DFT results

| crystal | space group | theory | calculated bandgap [eV] |
|---|---|---|---|
| Cu3Mg2SbO6 | R-3c | DD-RSH-CAM with spin-orbit coupling | 3.47 |